| crystal | space group | functional | bulk modulus [GPa] | experiment |
|---|---|---|---|---|
| L21 TbCu2In | - | DFT (PBEsol) | 99 | - |
| YInTe2 | #166 | r2SCAN+rVV10 | 33 | - |
| NaMnGe2O6 | #15 | r2SCAN+U | 93 | - |
| Sm3CuSi2 | #62 | r2SCAN meta-GGA | 75 | - |
| Ca3Al2Si3O12 | Ia-3d | r2SCAN meta-GGA | 171 | bulk modulus 169.1 GPa (grossular) |
| CeGeSi | I41md | r2SCAN meta-GGA | 68 | - |
| BaCu2Se2 | #62 | r2SCAN+rVV10 | 67 | - |
| Mg3Ni2O6 | #12 | r2SCAN meta-GGA | 155 | - |
| Al4As2O9 | #55 | r2SCAN meta-GGA | 123 | - |
| rhombohedral tin telluride | - | r2SCAN+rVV10 | 37 | SnTe (cubic, Fm-3m): bulk modulus 45.7 GPa (single crystal, 80 K, from single-crystal elastic constants) |
| lanthanum cobalt oxyphosphide | #129 | r2SCAN meta-GGA | 108 | - |
| MgPd2 | #62 | r2SCAN+rVV10 | 133 | - |
| Hf3Ir | #121 | r2SCAN meta-GGA | 142 | - |
| Zr3InC | #221 | r2SCAN meta-GGA | 139 | - |
| erbium disilicate | #14 | r2SCAN+rVV10 | 154 | - |
| FeSbSe | P21/c | r2SCAN+rVV10 | 123 | - |
| Na7Cd2 | #164 | r2SCAN+rVV10 | 13 | - |
| FeNi7 | #123 | r2SCAN meta-GGA | 214 | - |
| LaCuS2 | #14 | r2SCAN meta-GGA | 71 | - |
| Li2SrSiSe4 | #121 | r2SCAN meta-GGA | 39 | - |
| Mn3O4 | I41/amd | r2SCAN meta-GGA | 143 | bulk modulus 137.4 GPa |
| SrSmAl3O7 | #35 | r2SCAN meta-GGA | 120 | - |
| calcium orthogermanate | #74 | r2SCAN meta-GGA | 126 | - |
| Sc3TiPd4 | #123 | r2SCAN meta-GGA | 125 | - |
| BaAg2Au3 | #191 | r2SCAN meta-GGA | 78 | - |
| kagome iron monostannide | #191 | r2SCAN meta-GGA | 95 | - |
| Zn(C2H5N5)(CO3) | #33 | r2SCAN+rVV10 | 21 | - |
| CrTiVSe4 | #8 | r2SCAN meta-GGA | 65 | - |
| Fe5Al6 | #139 | r2SCAN+rVV10 | 126 | - |
| AgS2 | Pa-3 | r2SCAN+rVV10 | 71 | - |
| FeCoB2 | P21/m | r2SCAN meta-GGA | 271 | - |
| ZnInON | #29 | r2SCAN meta-GGA | 137 | - |